Simulation summary

CdI2-type HfSe2, shear strain of +0.75% between the [11-20] and [0001] directions by PBE+D3(BJ) (remark: without LO-TO splitting) -> top optical phonon 219 cm⁻¹
CoO6Zn5 (space group Cm) by DFT (PBE) (remark: not the ground state) -> net moment 0.3 μB per atom
Mo2NbSi8Zr (space group Amm2) by PW91 -> density of states within about 0.4 eV of the Fermi level 0.412 states/eV per atom
ordered ZnS0.4Te0.6 (space group R3m) by DFT (PBEsol) -> lattice constant a 4.098 Å, lattice constant c 50.18 Å, density 5.282 g/cm³, mean distance to the nearest neighbour 2.442 Å, shortest distance from Zn to its first shell of neighbours 2.311 Å, longest distance from Zn to its first shell of neighbours 2.625 Å
ordered W0.5Mo0.5SSe (space group P-6m2) by rev-vdW-DF2 (remark: without LO-TO splitting) -> top optical phonon 452 cm⁻¹
CGe2Si9 (space group P3m1), (0001) biaxial strain, ε∥ = +1.6%, ε⊥ = 0 by GFN1-xTB (tight binding) -> computed band gap 0.0 eV
Ag3Al2Cu3 (space group R-3m), (0001) in-plane biaxial strain of -2.4% by DFT (PBEsol) -> lattice constant a 4.200 Å, lattice constant c 21.61 Å, density 8.573 g/cm³, mean distance to the nearest neighbour 2.542 Å, shortest distance from Cu to its first shell of neighbours 2.498 Å, longest distance from Cu to its first shell of neighbours 3.194 Å
B2InN3 (space group Cm) by DFT (PBE) -> energy of formation -0.6 eV per atom
Pt4GeSi3 (space group Pm), -1.2% biaxial strain in the (100) plane by SevenNet-l3i5 (machine-learned potential) -> energy relative to the unstrained cell 2.056 meV/atom, mean in-plane stress, positive in tension -1.706 GPa
β-Ge3N4 (space group P63/m), -3.6% biaxial strain in the (0001) plane, other dimensions held by DFT (PBE) -> computed smallest direct gap 2.943 eV
ordered Mg0.5Zn0.5O (space group P4/mmm) by HSE06@PBE -> computed band gap 3.5 eV [experiment: Mg0.5Zn0.5O (alloy): band gap 4.5 eV (film, metastable solid solution)]
clinocervantite (O2Sb), under uniaxial strain of +3% in the [100] direction by PET-OMAD-S+D3(BJ) (machine-learned potential) -> energy relative to the unstrained cell 7.311 meV/atom, uniaxial stress, positive in tension 6.236 GPa